Simulation summary

With LAK on r2SCAN geometries, we obtain for an O atom (bonded to 2 In and 1 Ga at 1.84 to 2.13 Å) in amorphous InGaZnO4 generated with a cooling rate of 3 K/ps (defect-free, quenched sample 7) (remark: such values missed their lab check; a learned potential made the glass) a NQCC C_Q for ¹⁷O of 4.71 MHz.
With LAK on r2SCAN geometries, we obtain for an O atom (bonded to 3 In; 2.80 Å from the defect) at an O vacancy (charge +2; the missing O was bonded to 3 In and 1 Zn; nearest metals In at 2.4 Å, Zn at 2.5 Å, In at 2.6 Å, In at 2.6 Å and In at 3.4 Å) in amorphous indium gallium zinc oxide with an atomic ratio of In:Ga:Zn = 2:1:1 (remark: such values missed their lab check; a learned potential made the glass) a NQCC C_Q for ¹⁷O of 4.83 MHz.
Calculations on an O atom (bonded to 4 In; 2.65 Å from the defect) at an O vacancy holding one H (charge -1; as H on metal; the missing O was bonded to 4 In; nearest metals Ga at 1.7 Å, In at 1.7 Å, In at 1.8 Å, In at 3.2 Å and Zn at 3.6 Å) in amorphous In-Ga-Zn oxide (In:Ga:Zn = 4:1:1) with HSE06 on r2SCAN geometries (remark: such values missed their lab check; a learned potential made the glass; it may ionize in a larger cell; metals trap two of the electrons, and in HSE06 such forms are almost never as stable as charge +1) yield a NQCC C_Q for ¹⁷O of -1.76 MHz.
Calculations on an O atom (bonded to 3 In; 1.42 Å from the defect) at interstitial H (charge +1; as a hydroxyl; nearest metals In at 2.5 Å, In at 2.6 Å, In at 2.7 Å, In at 2.7 Å and In at 2.7 Å) in a-In2O3 with r²SCAN (remark: such values missed their lab check; a learned potential made the glass) yield a NQCC C_Q for ¹⁷O of 3.05 MHz and an electric field gradient asymmetry parameter of 0.20.
With LAK on r2SCAN geometries, we obtain for an O atom (bonded to 2 Ga and 1 Zn; 3.41 Å from the defect) at an O vacancy (charge +2; the missing O was bonded to 2 Ga and 1 Zn; nearest metals Ga at 2.1 Å, Zn at 2.4 Å, Zn at 3.1 Å, Ga at 3.2 Å and Zn at 3.5 Å) in amorphous indium gallium zinc oxide with an atomic ratio of In:Ga:Zn = 1:1:2 (remark: such values missed their lab check; a learned potential made the glass) a NQCC C_Q for ¹⁷O of 5.21 MHz.
With r²SCAN, we obtain for an O atom (bonded to 1 In, 1 Ga and 1 Zn at 1.86 to 2.18 Å) in amorphous In-Ga-Zn oxide (In:Ga:Zn = 3:1:2) (defect-free, quenched sample 6) (remark: such values missed their lab check; a learned potential made the glass) a NQCC C_Q for ¹⁷O of 3.55 MHz and an electric field gradient asymmetry parameter of 0.84.
Calculations on an O atom (bonded to 2 Ga and 1 Zn; 3.06 Å from the defect) at an O vacancy holding one H (charge -1; as H on metal; the missing O was bonded to 1 In, 2 Ga and 1 Zn; nearest metals Zn at 1.5 Å, Ga at 1.8 Å, Ga at 2.1 Å, Zn at 2.6 Å and In at 3.6 Å) in amorphous indium gallium zinc oxide with an atomic ratio of In:Ga:Zn = 2:3:1 with LAK on r2SCAN geometries (remark: such values missed their lab check; a learned potential made the glass; metals trap two of the electrons, and in HSE06 such forms are almost never as stable as charge +1) yield a NQCC C_Q for ¹⁷O of 4.63 MHz.
With HSE06 on r2SCAN geometries, we obtain for an O atom (bonded to 2 In and 1 Ga; 3.98 Å from the defect) at an O vacancy holding one H (charge +1; as H on metal; the missing O was bonded to 1 In and 2 Ga; nearest metals Ga at 2.1 Å, In at 2.3 Å, Ga at 2.7 Å, Ga at 3.3 Å and In at 3.5 Å) in amorphous In-Ga-O with In:Ga = 3:1 (remark: such values missed their lab check; a learned potential made the glass; the sign means little, as η is near 1) a NQCC C_Q for ¹⁷O of -4.73 MHz.
Calculations on an O atom (bonded to 1 In and 2 Zn; to 2 In and 2 Zn without the defect; 3.64 Å from the defect) at interstitial H (charge +1; as a hydroxyl; nearest metals In at 2.6 Å, In at 2.7 Å, Zn at 2.7 Å, Zn at 2.8 Å and Zn at 3.0 Å) in amorphous indium gallium zinc oxide with an atomic ratio of In:Ga:Zn = 2:1:2 with HSE06 on r2SCAN geometries (remark: such values missed their lab check; a learned potential made the glass; the sign means little, as η is near 1) yield a NQCC C_Q for ¹⁷O of -4.74 MHz.
With HSE06 on r2SCAN geometries, we obtain for an O atom (bonded to 2 In and 2 Zn; 3.22 Å from the defect) at an O vacancy holding one H (charge +1; as H on metal; the missing O was bonded to 1 In and 3 Zn; nearest metals Zn at 1.9 Å, In at 2.1 Å, Zn at 2.3 Å, Zn at 2.8 Å and Zn at 3.2 Å) in amorphous In-Zn-O with In:Zn = 1:3 (remark: such values missed their lab check; a learned potential made the glass) a NQCC C_Q for ¹⁷O of -3.04 MHz.